Computed values

interstitial O in a stack of orthorhombic Hf0.5Zr0.5O2 between TiN(111) electrodes with 5.6 more O per nm², 5.5 Å from the electrode's outer plane at interface 1, in the orthorhombic Hf0.5Zr0.5O2, 6.3×10¹³ per cm² by HSE (remark: one site in one model; run without spin; only one void was searched; not checked against measurements) => defect formation energy at the electrode Fermi level, referenced to O$_2$ molecules -4.02 eV